Calculated properties

Formula & Symmetry & Case & Theory & Remark & Result \\
\hline
otherwise bare Ge(001)-2×1 surface with a full top layer of Si atoms & - & reaction BH3(g) → BH2* + H* (dissociative adsorption) at the two atoms of one dimer (bare Si and bare Si), 2.56 nm² cell & r2SCAN+rVV10 & not checked against measurements & reaction energy (from the separated reactants to the product) -2.18 eV \\
Cu & Fm$\bar{3}$m, #225 & cleavage along the (210) plane, cut between atomic planes 0.80 Å apart & r2SCAN & - & traction (at a rigid opening of 0.15 Å) 12.3 GPa; traction (at a rigid opening of 0.3 Å) 18.9 GPa; traction (at a rigid opening of 0.45 Å) 21.9 GPa; traction (at a rigid opening of 0.6 Å) 22.9 GPa; traction (at a rigid opening of 0.8 Å) 22.1 GPa; traction (at a rigid opening of 1.05 Å) 19.4 GPa \\
Sc-substituted wurtzite AlN (25% of all cation sites) with neighboring c-plane cation layers filled one by one & - & stress-free, Al36Sc12N48 cell, single domain & r2SCAN+rVV10 & - & elastic constant C11 336 GPa; elastic constant C12 123 GPa; elastic constant C13 119 GPa; elastic constant C33 311 GPa; elastic constant C44 65 GPa \\
RuCl₂(CO)₃* on H-precovered Ru(0001), 9.8 H nm⁻² & - & surface cell area 1.02 nm² & RPBE//rev-vdW-DF2 & the same calculation in rev-vdW-DF2 missed its lab check on clean surfaces; an adsorbed state may be short-lived; it may split as it lands & change in adsorption energy from the clean surface (positive if weaker) 1.22 eV \\
(101)-oriented alpha-cristobalite SiO$_2$ with 4.9 Q3 Si-OH surface sites per nm² & - & band of the rock of CH3 bonded to C (mixed with the wag of CH2 bonded to C and Si; C-C stretch of CH2 bonded to C and Si; the higher in wavenumber of 2 such; one mode per cell) at the reacting site after the step O-H* + Si(nPr)Cl3 → O-Si(nPr)Cl2* + HCl, 1.6 nm² cell & r2SCAN+rVV10 & such values missed their lab check in r2SCAN+rVV10; the product may have lower forms & harmonic wavenumber 1077 cm-1 \\
RuAl & Pm$\bar{3}$m, #221 & free-standing (110) slab, 0.63 nm thick,, 3 atomic layers, with 7.9 O atoms/nm² adsorbed in an ordered layer on the top face & r2SCAN & this method missed its lab check on elements' work functions; magnetic here, unlike the bulk, perhaps spuriously & work function (mean of the top and bottom faces) 5.35 eV \\
the aqueous cleavage of the Si-N bond of Si(OH)3-NHSiH3 (a cluster model of silicon nitride) by OH⁻ with N(CH3)4⁺ & - & 3 further explicit waters, etchant at 1 mol/L, its parts already together, associative path & ωB97M-V/SMD//B3LYP-D4 & this method missed its lab check; ωB97M-V's Si-N barriers are far below those from measured etch rates & Gibbs energy barrier at 25 °C (largest rise from the reactants or any minimum reached first) 59.2 kJ/mol; log10 of the Eyring rate per bond in s⁻¹ (25 °C, 1 mol/L of preassociated etchant) 2.4 \\
bare Pt(111) & - & one impact of a neutral 14.3 eV Xe atom, incident at 45° from the normal, on a line that passes 1.61 Å from Pt at the top and 1.20 Å from Pt at the top, slab at 0 K, at the moment of the greatest force on the projectile & r2SCAN & not checked against measurements; one trajectory, not a mean & potential energy (relative to the slab at rest and the projectile far away) 4.68 eV \\
two-atom system of uncharged Zr and Ba in free space & - & lowest electronic state found, head-on collision, by centre-of-mass energy & scalar-relativistic CCSD(T) & not checked against measurements & distance of closest approach (at 3000 eV) 0.508 Å \\
O vacancy filled by one H in amorphous In-Ga-Zn oxide, In:Ga:Zn atomic ratio 2:1:2 & - & mean over sites & r2SCAN + transition-state theory & a learned potential made the glass; not checked against measurements & log10 of the lowest-barrier hop's rate per second (charge +1, H moves among the metals, at 100 °C) -9.9; log10 of the lowest-barrier hop's rate per second (charge +1, H moves among the metals, at 250 °C) -3.3; log10 of the lowest-barrier hop's rate per second (charge +1, H moves among the metals, at 400 °C) 0.4 \\
bare C54-TiSi2(001) & - & intact adsorbed SiH2(NEt2)2, coverage 0.64 per nm² & r2SCAN on r2SCAN+rVV10 geometries & the thin slab distorts; the surface is metastable, as it has a lower form; partly dissociated, with a bond stretched by over 18% & work function with the adsorbate 3.40 eV \\
Ti(CH$_3$CH(CH$_3$)O)4 on Al-terminated Al$_3$Ti(110) & - & - & optB88-vdW//rev-vdW-DF2 & the same calculation in rev-vdW-DF2 missed its lab check on binding energies & harmonic free energy of adsorption at 10 Pa (200 °C) -1.56 eV; harmonic free energy of adsorption at 10 Pa (300 °C) -1.16 eV; harmonic free energy of adsorption at 10 Pa (400 °C) -0.77 eV \\
gas-phase dissociative ionization e⁻ + AlMe2(NEt2) → AlMe2⁺ + NEt2 + 2 e⁻ & - & - & PBE0-D3(BJ)//ωB97X-D3(BJ) & not checked against measurements & thermochemical threshold energy at 0 K 10.00 eV \\
(10$\bar{1}$4) surface of MgCl$_2$ & - & ligand transfer Cl* + Hhfac → hfac* + HCl, which hands hfac to a top Mg atom (originally bonded to 5 Cl), 1.56 nm² cell & r2SCAN+rVV10 & this method missed its lab check on barriers; a higher saddle may lie on the way; a lower path may exist; the barrier may be largely the molecule's release from another site; the saddle may be that of another motion & activation barrier (from the adsorbed state) 0.79 eV; transition-state energy (relative to the separated reactants) -0.09 eV; reverse barrier (from the adsorbed products) 0.14 eV; overall barrier (largest rise from any state to a later one, desorption included) 0.89 eV \\
clean silicon (001) 2×1 surface with one phosphorus atom just beneath the site & - & reaction SiH4(g) → SiH3* + H* (dissociative adsorption) at the two atoms of one dimer (bare Si and bare Si), 2.36 nm² cell & rev-vdW-DF2//r2SCAN+rVV10 & r2SCAN+rVV10 missed its lab check on barriers & activation barrier (from the adsorbed state) 0.32 eV; transition-state energy (relative to the separated reactants) 0.03 eV; reverse barrier 2.07 eV; overall barrier (largest rise from any state to a later one) 0.32 eV \\
Zn_6 cluster on the clean AlN(10$\bar{1}$0) surface & - & unreacted with the surface & HSE06+D3(BJ)//r2SCAN+rVV10 & the same calculation in r2SCAN+rVV10 missed its lab check; a larger cell may hold a lower, longer shape & energy of the heaped or upright form less the flat-lying form 0.08 eV \\